Simulation summary

At the GGA-PBEsol level, a (100) slab of ordered Sc0.8Al0.2N in C2/m (slab thickness = 4.5 Å) shows a surface energy γ of 3.66 J m-2.
According to LDA (VWN), Cl substituting for Te (next to 6 Ge) in ScGe2SbTe5 in P3m1 (20% Cl) has a calculated largest Eg near the Fermi energy of 0.427 eV and a calculated energy gap between occupied and unoccupied states of 0.000 eV.
According to GGA-PBE, a (100) slab of ordered InP0.5As0.5 in Pmn21 (slab thickness = 4.3 Å) has an electron affinity χ of 3.57 eV.
According to MACE-MPA-0 (machine-learned potential), Ge1 Hf1 O8 Ti1 Zr1 in P2 has a bulk modulus of 168 GPa.
According to MACE-MPA-0 (machine-learned potential), dolomite-type BaB2TiO6 has an E_f of -2.97 eV per atom.
Experimentally, Hf0.5Ti0.5O2 (orthorhombic, Pbcn) has an optical gap of 3.42 eV (film, annealed, indirect allowed transition, XPS Hf:Ti 0.38:0.62, optical absorption). According to HSEsol, ordered Hf0.5Ti0.5O2 in Pmc21 has a calculated largest Eg near the Fermi energy of 4.290 eV and a calculated energy gap between occupied and unoccupied states of 4.290 eV.
According to GGA-PBEsol, C3 Ge2 Sn3 in Cmm2 has an E_f of 0.67 eV per atom.
At the GGA-PBE level, Sn2Si3CGe4 in Cm shows an a of 20.66 Å, a lattice constant b of 3.898 Å, a unit-cell parameter c of 5.592 Å, a density ρ of 4.766 g/cm3, a mean nearest-neighbour distance of 2.293 Å and a lattice parameter β (conventional cell) of 105.0 degrees.
According to PBE0@PBE, a nanosheet of 3R-tungsten disulfide (5 monolayers) (remark: doubtful) has an electron affinity χ of 3.62 eV.
At the r2SCAN meta-GGA level, yttrium replacing scandium (Y_Sc) in Al1 Sc3 in P63/mmc (doped with 5.56% yttrium) shows an a of 6.351 Å, a unit-cell parameter c of 5.058 Å, an average of the 12 shortest interatomic distances from the doping site of 3.195 Å and a ΔV/V (per-atom volumes) of 1.444 %.
At the GGA-PBE level, a (11-20) slab of Ge1 Pb3 Sn2 in P3m1 (slab thickness = 7.1 Å) shows a surface energy γ of 0.25 J m-2.
According to GGA-PBEsol, a (11-20) slab of lanthanum yttrium sulfide in P3m1 (slab thickness = 9.0 Å) has a mean nearest-neighbour distance of 2.663 Å, a film thickness (nucleus to nucleus) of 7.457 Å and a shortest interatomic contact of 2.586 Å.